Computed values

| crystal | symmetry | case | functional | result | experiment |
|---|---|---|---|---|---|
| Mg<sub>3</sub>BN<sub>3</sub> (magnesium boronitride) | P4/mmm | -1.2% strain applied along the [110] axis | HSE06 hybrid DFT | computed lowest direct band-gap energy E<sub>dir</sub> 1.474 eV | - |
| RaSnF6 | R-3 | at 6 GPa | SOGGA11-X | computed lowest direct band-gap energy E<sub>dir</sub> 10.14 eV | - |
| LiInSeS | I2<sub>1</sub>2<sub>1</sub>2<sub>1</sub> | - | HSE06 hybrid DFT | computed lowest direct band-gap energy E<sub>dir</sub> 2.927 eV; directionally averaged hole effective mass (harmonic mean) 0.526 m_e | - |
| ScAuF<sub>4</sub> | P4/mmm | - | HSE06 hybrid DFT | computed lowest direct band-gap energy E<sub>dir</sub> 2.878 eV | - |
| CsInS<sub>2</sub> | I4/mcm | - | CAM-B3LYP | computed lowest direct band-gap energy E<sub>dir</sub> 5.903 eV | - |
| NaSbSe<sub>2</sub> | R-3m | at the lattice parameters of NaGdSe<sub>2</sub> | r2SCAN50 | computed lowest direct band-gap energy E<sub>dir</sub> 3.212 eV | unstrained NaSbSe2 (Fm-3m): band gap = 1.3 eV (298 K, approximate) |
| RbBaAs | F-43m | - | HSE06 hybrid DFT | computed lowest direct band-gap energy E<sub>dir</sub> 1.850 eV; directionally averaged hole effective mass (harmonic mean) 1.136 m_e | - |
| Li<sub>3</sub>BrICl | Cc | - | HSE06 hybrid DFT | computed lowest direct band-gap energy E<sub>dir</sub> 5.478 eV | - |
| KN3 | P4/mmm | - | DFT-LDA | computed lowest direct band-gap energy E<sub>dir</sub> 3.436 eV | - |
| InAl<sub>7</sub>N<sub>5</sub>AsP<sub>2</sub> | Pm | +1% strain applied along the [010] axis | HSE06 hybrid DFT | computed lowest direct band-gap energy E<sub>dir</sub> 0.501 eV | - |
| Al5P2AsSb2 | I-4m2 | - | evGW0@r2SCAN | computed lowest direct band-gap energy E<sub>dir</sub> 1.639 eV | - |
| Sr2YAgS4 | P2/m | on the lattice of Sr2YAgSe4 | HSE06 hybrid DFT | computed lowest direct band-gap energy E<sub>dir</sub> 2.697 eV | - |